Calculated properties

Formula	Space group	System	Functional	Remark	Isotropic ¹⁷⁷Hf hyperfine coupling a [MHz]	Axial ¹⁷⁷Hf hyperfine coupling b (A∥ = a + 2b) [MHz]
orthorhombic hafnium(IV) oxide	Pca2₁	substitutional titanium on the hafnium site (TiHf), charge -2, spin 1, about C1 symmetry, nucleus: Hf with 7 O at 2.06 to 2.22 Å, 3.45 Å from the atom with the most spin	DD-PBE0 on HSE06 geometries	hardly checked against measurements for such a metal; the electron may be partly the host's own; the isotropic part lacks core polarization	4.01	-0.15